Calculated properties

DFT (PBEsol) run on SrMgZn₂In₂ (space group P3̄m1, #164) finished: lowest zone-centre optic mode frequency (negative when imaginary) = 44.28 cm-1
DFT (PBEsol) run on Pb₄CdSnS₆ (space group P2/m, #10) finished: lowest zone-centre optic mode frequency (negative when imaginary) = 41.07 cm-1
Stillinger-Weber (force field) run on Cd5SSeTe3 (space group R3m) finished: lowest zone-centre optic mode frequency (negative when imaginary) = 33.35 cm-1
PET-MAD-S 1.6 (machine-learned potential) run on CaSiF6 (space group R-3) finished: lowest zone-centre optic mode frequency (negative when imaginary) = 97.09 cm-1
SevenNet-0 (machine-learned potential) run on Ni5Cu2Sn (space group I4/mmm) finished: lowest zone-centre optic mode frequency (negative when imaginary) = 104.3 cm-1
SevenNet-l3i5 (machine-learned potential) run on BaTaAs₂ (space group P6₃/mmc, #194) finished: lowest zone-centre optic mode frequency (negative when imaginary) = 38.94 cm-1
DFT (PBEsol) run on RuPdP (space group F4̄3m, #216) finished: lowest zone-centre optic mode frequency (negative when imaginary) = 242.0 cm-1
r²SCAN+D3(BJ) run on PSeCl (space group P2₁/m, #11) (remark: doubtful: it relaxed to a cell whose proportions differ from the given one's by over 8%) finished: lowest zone-centre optic mode frequency (negative when imaginary) = -148.5 cm-1, E_onset (α = 10 μm⁻¹) = 2.181 eV, reflectance (589 nm) = 34.23 %, optical constant n at 589 nm = 3.778, extinction coefficient k at 589 nm = 0.382, optical constant n at 193 nm = 1.460